Simulation summary

Ni-Cu-Ru compound NiCu6Ru2 (space group Immm) by vdW-DF3-opt1 (remark: doubtful: it includes the strain energy of another functional's geometry) → alloy formation enthalpy from the I4/mmm parent compounds NiCu8 and NiRu8 207.5 meV atom⁻¹